Simulation summary

## Ag2BaO2 (I41/amd, no. 141)
r2SCAN results
electric field gradient V_zz at O: -6.05 ×10²¹ V/m²
O quadrupolar asymmetry parameter η_Q: 0.01
magnitude of the O quadrupole coupling constant: 3.74 MHz
highest ν_NQR(O): 1.12 MHz

## AgAl2Au5 (Immm, no. 71)
r2SCAN results
partial DOS of Ag 4d states at E_F per eV and Ag atom: 0.054
partial DOS of Au 5d states at E_F per eV and Au atom: 0.090
partial DOS of Al 3p states at E_F per eV and Al atom: 0.41